formula & space group & case & theory & remark & energy relative to the Pmmm order [meV/atom] \\
\hline
tetragonal CoCuFe$_{2}$ & I4/mmm & - & WC & doubtful: it includes the strain energy of another functional's geometry & -14.34 \\
orthorhombic Al$_{4}$Co$_{2}$MnNi & Pmmm & atomic ordering with P4/mmm symmetry & WC & doubtful: it includes the strain energy of another functional's geometry & 9.307 \\